Computed values

Crystal & Case & Functional & Remark & Surface-normal dipole of the simulation cell at the TS minus that of the surface before reaction (positive outwards) [e Å] & Hirshfeld (stockholder) charge of the reacting Zr atom in the transition structure [e] & Hirshfeld (stockholder) charge of the reacting N atom in the transition structure [e] \\
\hline
bare Si(100), with buckled dimers (p(2×2)) & reaction Zr(NEtMe)4 → Zr(NEtMe)3* + NEtMe* (dissociative adsorption), 1.18 nm² cell & r2SCAN+rVV10 & crowded by its periodic images; the saddle covers only a later part of the step & 0.82 & 0.86 & -0.17 \\